Calculations on inverse perovskite LiBaF3 (+1.5% shear strain between [110] and [001]) with MACE-MPA-0+D3(BJ) (machine-learned potential) yield a strain energy of 0.453 meV atom⁻¹ and a τ_shear of 0.750 GPa.

Calculations on ZnSiN2 (R3m) (+3% biaxial strain in the (10-10) plane) with PET-OMAD-S (machine-learned potential) yield a strain energy of 19.09 meV atom⁻¹ and an avg. in-plane stress (+ = tension) of 9.187 GPa.

With PET-OMAD-S (machine-learned potential), we obtain for ZrTaCN (P3m1) (-1.5% biaxial strain in the (0001) plane) a strain energy of 9.689 meV atom⁻¹ and an avg. in-plane stress (+ = tension) of -9.133 GPa.

Calculations on Re2MoO9 (P4/mmm) (+1.5% biaxial strain in the (110) plane) with PET-OMat-S (machine-learned potential) yield a strain energy of 7.729 meV atom⁻¹ and an avg. in-plane stress (+ = tension) of 5.746 GPa.

Calculations on a sheet of MoSSe (-2% biaxial strain in its plane) with Stillinger-Weber (force field) yield a strain energy of 10.15 meV atom⁻¹ and a mean in-plane 2D stress (positive = tensile) of -2.835 N/m.

Calculations on Pb4SnS2Te3 (C2/m) (+0.5% biaxial strain in the (001) plane) with LDA yield a strain energy of 0.536 meV atom⁻¹ and an avg. in-plane stress (+ = tension) of 0.557 GPa.

With r²SCAN, we obtain for gallium aluminum arsenide (Ga2AlAs3) (Imm2) (+1.5% biaxial strain in the (001) plane) a strain energy of 3.803 meV atom⁻¹ and an avg. in-plane stress (+ = tension) of 1.749 GPa.

With LDA, we obtain for SnTiS2Se2 (P3m1) (-0.5% biaxial strain in the (0001) plane) a strain energy of 0.649 meV atom⁻¹ and an avg. in-plane stress (+ = tension) of -0.733 GPa.